Computed values

TASK predicts that MgZnAlO2(BO3) (P2/m, monoclinic) has a calculated Eg of 5.9 eV.

r²SCAN+rVV10 gives Mg6SnSe8 (Fm-3m) a shear modulus of 40 GPa and a Young's modulus of 99 GPa.